Calculated properties

compound; system; theory; remark; result
reaction Al(CH3CH(CH2)CH3)2(dmap)* → Al(CH3CH(CH2)CH3)(dmap)* + CH3CH(CH2)CH3* on Al-terminated NiAl(100); dmap: 1-dimethylamino-2-propoxide; rev-vdW-DF2; -; "aluminum-carbon distance in the activated complex (bond being broken) 2.42 angstrom; magnitude of the imaginary vibrational wavenumber at the saddle point, slab kept rigid 95 cm⁻¹; zero-point energy correction to the forward activation energy 0.01 eV"
the reaction Al(CH3)2F* → Al(CH3)F* + CH3* on Rh(211); -; rev-vdW-DF2; -; "aluminum-carbon distance in the activated complex (bond being broken) 2.49 angstrom; magnitude of the imaginary vibrational wavenumber at the saddle point, slab kept rigid 48 cm⁻¹; net atomic Bader charges summed over the adsorbate in the transition state 0.75 e; zero-point energy correction to the forward activation energy -0.01 eV"
reaction Al(N(CH3)2)(Cp)* → Al(N(CH3)2)* + (Cp)* on Al/Cu-terminated θ-CuAl2(101); -; rev-vdW-DF2; -; "aluminum-carbon distance in the activated complex (bond being broken) 3.00 angstrom; magnitude of the imaginary vibrational wavenumber at the saddle point, slab kept rigid 44 cm⁻¹; net atomic Bader charges summed over the adsorbate in the transition state -0.59 e; zero-point energy correction to the forward activation energy -0.04 eV"
the reaction AlH(CH3)2* → AlH(CH3)* + CH3* on Al-terminated γ-TiAl(110) precovered with 8.8 Cl per nm²; 1.37 nm² cell; rev-vdW-DF2; "the layer has a lower arrangement that the search missed; the surface itself rearranges; counts from the reactant's rearranged layer; the top may be too high, as its layer is in a higher form than the reactant's; the search may have missed a lower arrangement of the layer; may include a further rebuilding of the surface; the layer is metastable"; "aluminum-carbon distance in the activated complex (bond being broken) 2.46 angstrom; magnitude of the imaginary vibrational wavenumber at the saddle point, slab kept rigid 7 cm⁻¹; net atomic Bader charges summed over the adsorbate in the transition state -0.59 e; zero-point energy correction to the forward activation energy 0.01 eV"
reaction Al(C₂H₅)₃* → Al(C₂H₅)₂* + C₂H₅* on Al/Sc-terminated Al₃Sc(111) precovered with 2.5 acac per nm²; 2.03 nm² cell, acac: acetylacetonate; rev-vdW-DF2; the layer rearranges into a higher form than its reference, and a lower one may exist; "aluminum-carbon distance in the activated complex (bond being broken) 2.93 angstrom; magnitude of the imaginary vibrational wavenumber at the saddle point, slab kept rigid 35 cm⁻¹; net atomic Bader charges summed over the adsorbate in the transition state -0.06 e; zero-point energy correction to the forward activation energy -0.02 eV"
the reaction Al(CH3)* → Al* + CH3* on Al/Ru-terminated RuAl(110); -; rev-vdW-DF2; -; "aluminum-carbon distance in the activated complex (bond being broken) 2.45 angstrom; magnitude of the imaginary vibrational wavenumber at the saddle point, slab kept rigid 186 cm⁻¹; net atomic Bader charges summed over the adsorbate in the transition state 0.68 e; zero-point energy correction to the forward activation energy -0.04 eV"
loss of the CH₃CH(CH₂)CH₃ ligand from Al(CH₃CH(CH₂)CH₃)Cl₂* to form AlCl₂* and CH₃CH(CH₂)CH₃* on the Al-terminated (101̄1) surface of Ni₂Al₃; -; rev-vdW-DF2; -; "aluminum-carbon distance in the activated complex (bond being broken) 2.50 angstrom; magnitude of the imaginary vibrational wavenumber at the saddle point, slab kept rigid 48 cm⁻¹; net atomic Bader charges summed over the adsorbate in the transition state -1.23 e; zero-point energy correction to the forward activation energy -0.05 eV"